compound  symmetry  functional  result
orthorhombic Ag1 Cl4 Cu2 Fr1  #23  r2SCAN+rVV10  m*_DOS (electrons) 0.58 m_0; N_C (300 K) 1.1e+19 cm⁻³; splitting between the lowest and second-lowest conduction bands 1.31 eV; effective mass of holes 2.7 m_0; density of states effective mass of holes 2.6 m_0; effective density of states at the valence band edge at 300 K 1e+20 cm⁻³
monoclinic K1 Na1 S2 Zn1  #15  r2SCAN+rVV10  m*_DOS (electrons) 0.29 m_0; N_C (300 K) 4e+18 cm⁻³; splitting between the lowest and second-lowest conduction bands 0.98 eV; effective mass of holes 1.8 m_0; density of states effective mass of holes 2.1 m_0; effective density of states at the valence band edge at 300 K 7.9e+19 cm⁻³
C2H9AgN2O2  P21/c  r2SCAN+rVV10  m*_DOS (electrons) 0.83 m_0; N_C (300 K) 1.9e+19 cm⁻³; splitting between the lowest and second-lowest conduction bands 0.55 eV; effective mass of holes 1.4 m_0; density of states effective mass of holes 4.9 m_0; effective density of states at the valence band edge at 300 K 2.7e+20 cm⁻³
triclinic Ni1 O24 P6 V3  #1  r2SCAN+U  m*_DOS (electrons) 1.7 m_0; N_C (300 K) 5.8e+19 cm⁻³; energy distance to the next-lowest conduction band with the same spin orientation 0.75 eV; energy separation to the opposite-spin conduction band minimum 0.85 eV; effective mass of holes 5.3 m_0; density of states effective mass of holes 4.9 m_0
trigonal Cs2 Se1 Te3 Y2  #156  r2SCAN+rVV10  m*_DOS (electrons) 1.2 m_0; N_C (300 K) 3.3e+19 cm⁻³; splitting between the lowest and second-lowest conduction bands 0.21 eV; effective mass of holes 0.64 m_0; density of states effective mass of holes 1.6 m_0; effective density of states at the valence band edge at 300 K 5.1e+19 cm⁻³
monoclinic H1 Hg1 S1  #14  r2SCAN+rVV10  m*_DOS (electrons) 2.3 m_0; N_C (300 K) 8.9e+19 cm⁻³; splitting between the lowest and second-lowest conduction bands 0.00 eV; effective mass of holes 0.43 m_0; density of states effective mass of holes 0.62 m_0; effective density of states at the valence band edge at 300 K 1.2e+19 cm⁻³
Ag2InGaTe4  I-42m  r2SCAN+rVV10  m*_DOS (electrons) 0.050 m_0; N_C (300 K) 2.8e+17 cm⁻³; splitting between the lowest and second-lowest conduction bands 1.61 eV; effective mass of holes 0.44 m_0; density of states effective mass of holes 1.0 m_0; effective density of states at the valence band edge at 300 K 2.6e+19 cm⁻³
Cs7Ca4(N3)15  P-1  r2SCAN  m*_DOS (electrons) 5.2 m_0; N_C (300 K) 3e+20 cm⁻³; splitting between the lowest and second-lowest conduction bands 0.05 eV; effective mass of holes 18 m_0; density of states effective mass of holes 10 m_0; effective density of states at the valence band edge at 300 K 8.1e+20 cm⁻³
orthorhombic Br8 Mn1 Sr3  #21  r2SCAN+U+rVV10  m*_DOS (electrons) 0.44 m_0; N_C (300 K) 7.4e+18 cm⁻³; energy distance to the next-lowest conduction band with the same spin orientation 0.17 eV; energy separation to the opposite-spin conduction band minimum 0.07 eV; effective mass of holes 5.2 m_0; density of states effective mass of holes 5.4 m_0
triclinic C14H13BrN2O2S  #2  r2SCAN+rVV10  m*_DOS (electrons) 6.0 m_0; N_C (300 K) 3.7e+20 cm⁻³; splitting between the lowest and second-lowest conduction bands 0.04 eV; effective mass of holes 10 m_0; density of states effective mass of holes 9.3 m_0; effective density of states at the valence band edge at 300 K 7.1e+20 cm⁻³
monoclinic C6H10Br4FeN2  #11  r2SCAN+rVV10  m*_DOS (electrons) 6.8 m_0; N_C (300 K) 4.5e+20 cm⁻³; energy distance to the next-lowest conduction band with the same spin orientation 0.00 eV; effective mass of holes 23 m_0; density of states effective mass of holes 12 m_0; effective density of states at the valence band edge at 300 K 1e+21 cm⁻³
CsAg2Br2F  P21/m  r2SCAN+rVV10  m*_DOS (electrons) 0.34 m_0; N_C (300 K) 5e+18 cm⁻³; splitting between the lowest and second-lowest conduction bands 2.58 eV; effective mass of holes 1.7 m_0; density of states effective mass of holes 2.5 m_0; effective density of states at the valence band edge at 300 K 9.9e+19 cm⁻³
half-Heusler TbPdBi  -  r2SCAN+rVV10  m*_DOS (electrons) 2.3 m_0; N_C (300 K) 9e+19 cm⁻³; splitting between the lowest and second-lowest conduction bands 1.07 eV; effective mass of holes 0.20 m_0; density of states effective mass of holes 0.59 m_0; effective density of states at the valence band edge at 300 K 1.1e+19 cm⁻³
monoclinic Al1 La1 Te3  #12  r2SCAN+rVV10  m*_DOS (electrons) 0.85 m_0; N_C (300 K) 2e+19 cm⁻³; splitting between the lowest and second-lowest conduction bands 0.27 eV; effective mass of holes 0.60 m_0; density of states effective mass of holes 0.62 m_0; effective density of states at the valence band edge at 300 K 1.2e+19 cm⁻³
tetragonal RaCuFeCmO5  #99  r2SCAN+U  m*_DOS (electrons) 2.4 m_0; N_C (300 K) 9.1e+19 cm⁻³; energy distance to the next-lowest conduction band with the same spin orientation 1.89 eV; effective mass of holes 3.0 m_0; density of states effective mass of holes 3.5 m_0; effective density of states at the valence band edge at 300 K 1.7e+20 cm⁻³
monoclinic Dy1 Li1 O12 P4  #15  r2SCAN  m*_DOS (electrons) 0.53 m_0; N_C (300 K) 9.7e+18 cm⁻³; splitting between the lowest and second-lowest conduction bands 0.62 eV; effective mass of holes 20 m_0; density of states effective mass of holes 15 m_0; effective density of states at the valence band edge at 300 K 1.4e+21 cm⁻³